First-principles data

* Cu2HgSiSe4 (space group Pmn21): TPSS (remark: doubtful: it includes the strain energy of another functional's geometry) E_f -0.23 eV/atom
* rhombohedral CaIn2BaCl6 (space group R3): r²SCAN E_f -2.02 eV/atom
* tetragonal Na2ScH5 (space group P4/mmm): RPA@r²SCAN E_f -0.19 eV/atom
* monoclinic VSnSe3Te (space group Cm): OFR2 (remark: doubtful: it includes the strain energy of another functional's geometry) E_f -0.45 eV/atom
* orthorhombic InGeBi (space group Pnma): MACE-MPA-0 (machine-learned potential) E_f 0.16 eV/atom
* In5GaP3Sb3 (space group Pmm2): PBEsol E_f -0.10 eV/atom
* monoclinic Ca3Al2In4 (space group C2/m): HSE06 E_f -0.38 eV/atom
* In7N3Sb2As2 (space group P1): r²SCAN E_f -0.07 eV/atom
* hexagonal Fe6ZnSi (space group P-6m2): PBEsol E_f -0.14 eV/atom
* rhombohedral Ag2CuAl4 (space group R3m): HSE06 E_f -0.06 eV/atom
* CoInNi4 (space group Pm): HSE06 (remark: doubtful: it includes the strain energy of another functional's geometry) E_f 0.00 eV/atom
* tetragonal Zr3MoCN3 (space group P4/mmm): LDA (remark: doubtful: it includes the strain energy of another functional's geometry) E_f -1.50 eV/atom
* SrPb2Te3 (space group P-3m1): WC E_f -0.80 eV/atom
* orthorhombic Sc5AsTe4 (space group Immm): PBEsol E_f -1.23 eV/atom
* cubic Rb2KYF6: PBEsol E_f -3.31 eV/atom
* hexagonal ZnSe (space group P6_3/mmc): LDA (remark: doubtful: it includes the strain energy of another functional's geometry) E_f -0.37 eV/atom; vs measured: ZnSe (F-43m): formation enthalpy = -38 kcal/mol (298 K)
* tetragonal NiW8 (space group I4/mmm): MACE-MPA-0 (machine-learned potential) E_f 0.12 eV/atom
* orthorhombic CrFeH (space group Pmma): PBEsol E_f -0.08 eV/atom
* hexagonal Mg6AgGa2 (space group P-62m): r²SCAN E_f -0.15 eV/atom
* rhombohedral In3AlP4 (space group R-3m): LDA (remark: doubtful: it includes the strain energy of another functional's geometry) E_f -0.11 eV/atom
* Ag2CuSiO4 (space group I-4): AM05 E_f -1.10 eV/atom
* PtV2SnS8 (space group P2/m): rVV10 E_f -0.64 eV/atom
* hexagonal TaAg2 (space group P6_422): rev-vdW-DF2 (remark: doubtful: it includes the strain energy of another functional's geometry) E_f 0.57 eV/atom
* NiCuAl2 (space group Imm2): PBEsol E_f -0.32 eV/atom